{"formula": "AlSiCN", "sg": "P3m1", "case": "+1.2% (0001) biaxial strain", "xc": "DFT-PBEsol", "remark": "without LO-TO splitting", "highest zone-center phonon [cm⁻¹]": 766}
{"formula": "RuRhAl", "sg": "Cmcm", "xc": "DFT-PBEsol", "volume [Å³ per atom]": 14}
{"formula": "LaAuCu4", "sg": "F-43m", "xc": "DFT-r2SCAN", "density of states within about 0.2 eV of the Fermi level [states/eV per atom]": 0.493, "Drude plasma energy (mean over directions) [eV]": 3.639, "resistivity times mean free path, ρλ (mean over directions) [10⁻¹⁶ Ω m²]": 18.46}
{"formula": "GaZn5", "sg": "P-3m1", "case": "on the lattice of GaAl5", "xc": "vdW-DF3-opt2", "density of states within about 0.2 eV of the Fermi level [states/eV per atom]": 0.323}
{"formula": "Sr2ZnO2Br2", "sg": "C2/m", "xc": "optB86b-vdW", "hole mass (harmonic mean over directions) [m_e]": 1.736}
{"formula": "VMoGe4", "sg": "Cmmm", "xc": "DFT (LDA)", "formation energy [eV per atom]": -0.2}
{"formula": "CaSn2Se3", "sg": "Immm", "case": "shear strain of +2.25% between the [001] and [010] directions", "xc": "DFT-PBEsol", "calculated band gap [eV]": 0.4}
{"formula": "CaHg2Zn2Se5", "sg": "I-4m2", "xc": "PET-OMAD-S (machine-learned potential)", "formation energy [eV per atom]": -0.7}
{"formula": "LiHfPdIn", "sg": "F-43m", "xc": "DFT-r2SCAN", "volume [Å³ per atom]": 17}
{"formula": "SrCaMgSe3", "sg": "C2/c", "xc": "DFT-HSE06", "volume [Å³ per atom]": 26}
{"formula": "In4SnSb", "sg": "P4mm", "xc": "MACE-MPA-0 (machine-learned potential)", "lowest optical phonon at the zone centre (negative if imaginary) [cm⁻¹]": 20.04}
{"formula": "δ-WN", "sg": "P-6m2", "case": "-1% (10-10) biaxial strain", "xc": "DFT-HSE06", "calculated band gap [eV]": 0.0}
{"formula": "K2SnHfSe4", "sg": "P2/m", "xc": "DFT-r2SCAN", "remark": "doubtful: the gap is so narrow that the bands may be inverted", "electron effective mass [electron masses]": 0.57}
{"formula": "Ru2CuAl6", "sg": "P-3m1", "xc": "r2SCAN+SOC", "volume [Å³ per atom]": 16}
{"formula": "Ga2S3", "sg": "Imm2", "case": "-0.5% (001) biaxial strain", "xc": "DFT-r2SCAN", "lattice constant a [Å]": 3.656, "lattice constant b [Å]": 11.07, "lattice constant c [Å]": 5.373, "density [g/cm³]": 3.599, "mean distance to the nearest neighbour [Å]": 2.248, "shortest distance from S to its first shell of neighbours [Å]": 2.201, "experiment": "unstrained Ga2S3 (hexagonal): density 3.7 g/cm³"}
{"formula": "Cd2Mg2SeTe3", "sg": "R3m", "xc": "DFT-PBEsol", "remark": "without LO-TO splitting", "highest zone-center phonon [cm⁻¹]": 271}
{"formula": "Cr7Al2", "sg": "P-3m1", "xc": "PET-OMat-S (machine-learned potential)", "volume [Å³ per atom]": 12}
{"formula": "CaCoSn", "sg": "P4/nmm", "xc": "PBEsol+SOC", "magnetic moment [μB per atom]": 0.2}
{"formula": "TeS", "sg": "P1", "xc": "DFT-r2SCAN", "remark": "doubtful: it relaxed to a cell whose proportions differ from the given one's by over 8%", "lowest optical phonon at the zone centre (negative if imaginary) [cm⁻¹]": 47.66, "mean electronic relative permittivity": 9.315, "long-wavelength refractive index (mean over directions)": 3.052}
{"formula": "Ti2MoSi", "sg": "Ama2", "xc": "DFT-PBEsol", "remark": "doubtful", "electron-phonon coupling constant λ": 0.865, "electrons' mean free path at 300 K [nm]": 1.289}
{"formula": "Ga2Al4PNAs4", "sg": "Cm", "case": "shear strain of +1.5% between the [001] and [010] directions", "xc": "DFT-HSE06", "lowest optical phonon at the zone centre (negative if imaginary) [cm⁻¹]": 82.07}
{"formula": "Ta2NbHfN4", "sg": "Pmm2", "xc": "HSEsol", "volume [Å³ per atom]": 11}
{"formula": "Ta2WV2C5", "sg": "P3m1", "xc": "optPBE-vdW", "volume [Å³ per atom]": 11}
{"formula": "AuAlTe2", "sg": "I-42d", "case": "constrained to the AuGaTe2 lattice", "xc": "DFT (LDA)", "calculated smallest direct gap [eV]": 0.297}
{"formula": "CdHgZn3S5", "sg": "R3m", "xc": "DFT-r2SCAN", "formation energy [eV per atom]": -0.8}
{"formula": "Zn6SeSTe4", "sg": "I222", "xc": "DFT-PBEsol", "elastic Debye temperature [K]": 261.7}
{"formula": "SrCaLi2P2", "sg": "P-3m1", "xc": "PET-OMAD-S (machine-learned potential)", "lowest optical phonon at the zone centre (negative if imaginary) [cm⁻¹]": 108.6}
{"formula": "MgFe2O3", "sg": "Immm", "xc": "MACE-MPA-0 (machine-learned potential)", "volume [Å³ per atom]": 11}
{"formula": "BaAg2Br8", "sg": "I422", "case": "-1% uniaxial strain along [110]", "xc": "DFT-PBEsol", "lowest optical phonon at the zone centre (negative if imaginary) [cm⁻¹]": 33.42}
{"formula": "LaCa", "sg": "R-3m", "xc": "DFT-r2SCAN", "density [g/cm³]": 3.728, "mean distance to the nearest neighbour [Å]": 3.787, "lattice constant a [Å]": 3.787, "lattice constant c [Å]": 19.26, "mean distance from the La site to its 12 nearest neighbours [Å]": 3.835}
{"formula": "Pt2Au3", "sg": "R-3m", "case": "(0001) biaxial strain, ε∥ = +2%, ε⊥ = 0", "xc": "OFR2", "density of states within about 0.2 eV of the Fermi level [states/eV per atom]": 0.481, "energy relative to the unstrained cell [meV/atom]": 17.64, "mean in-plane stress, positive in tension [GPa]": 8.093}
{"formula": "BaCaOSe", "sg": "P6_3mc", "xc": "DFT-r2SCAN", "static dielectric constant": 10}